DFT results

When monoclinic Ni5Pt4 (C2/m) is calculated with r2SCAN meta-GGA (remark: the magnetic order is undecided), the total magnetic moment per atom is 0.66 μB per atom.

When Li7Ta7WO24 (R3) is calculated with r2SCAN meta-GGA, the total magnetic moment per atom is 0.00 μB per atom.

When triclinic Sr5Nb2O10 (P1) is calculated with r2SCAN+rVV10, the total magnetic moment per atom is 0.00 μB per atom.

We ran r2SCAN meta-GGA on tetragonal Ta2ReAu (P4/mmm) and found that its total magnetic moment per atom is 0.00 μB per atom.

When KCaSb (P4/nmm) is calculated with r2SCAN+rVV10, the total magnetic moment per atom is 0.00 μB per atom.

We ran r2SCAN+U on monoclinic Na2CuV2O8 (P21) (remark: the magnetic order is undecided) and found that its total magnetic moment per atom is 0.08 μB per atom.

We ran r2SCAN meta-GGA on triclinic Ta48CrSi15 (P1) (remark: the magnetic order is undecided) and found that its total magnetic moment per atom is 0.03 μB per atom.

When tetragonal MnFeOsIr2 (I4mm) is calculated with r2SCAN meta-GGA, the total magnetic moment per atom is 0.00 μB per atom.

We ran r2SCAN+rVV10 on orthorhombic Sr3BSbN2 (P212121) and found that its total magnetic moment per atom is 0.00 μB per atom.

When triclinic K5NaIn2NHS5 (P1) is calculated with r2SCAN meta-GGA, the total magnetic moment per atom is 0.00 μB per atom.

We ran r2SCAN+rVV10 on triclinic CuMgTeSe3O10 (P1) and found that its total magnetic moment per atom is 0.00 μB per atom.

We ran r2SCAN+U+rVV10 on PbCu2O4 (I41/a) and found that its total magnetic moment per atom is 0.00 μB per atom.

We ran r2SCAN meta-GGA on CaTa2O6 (Pnma) and found that its total magnetic moment per atom is 0.00 μB per atom.

We ran GGA-PBEsol on orthorhombic Hf2AlGe (Amm2) and found that its total magnetic moment per atom is 0.00 μB per atom.

We ran r2SCAN meta-GGA on tetragonal HgB18As4P16 (P-42m) and found that its total magnetic moment per atom is 0.00 μB per atom.

We ran r2SCAN meta-GGA on rhombohedral Mn3FeCo4Sb2 (R-3m) and found that its total magnetic moment per atom is 1.50 μB per atom.